Simulation summary

Crystal	Space group	System	Method	Remark	Energy of substitution [eV]
Y2SnTe4	P-1	substitutional Bi impurity at the Sn site, 1 in 5	r2SCAN+rVV10+SOC	doubtful: it includes the strain energy of another functional's geometry	0.6
VWRh6	P-6m2	substitutional Nb impurity at the vanadium site, 1 in 6	GGA-PBEsol	-	-0.5
chalcopyrite CuGaSe2	-	substitutional Zn impurity at the Cu site, 1 in 10	GGA-PBEsol	-	0.4
TiNbWAl5	P4/mmm	substitutional Ta impurity at the W site, 1 in 4	r²SCAN	-	-1.0
Cd3Se2Te	P31m	substitutional Al impurity at the Cd site (next to 4 Se), 1 in 18	GGA-PBEsol	doubtful	0.3
ordered Ge0.2Si0.8	I4_1/a	substitutional Sb impurity at the Ge site, 1 in 8	r²SCAN	-	1.1
ThZn4	I4/mmm	Mg substituting for Zn (4-fold site), 1 in 20	GGA-PBEsol	-	0.5
BeCdGeO4	I-4	substitutional Bi impurity at the Ge site, 1 in 5	SevenNet-0 (machine-learned potential)	-	3.7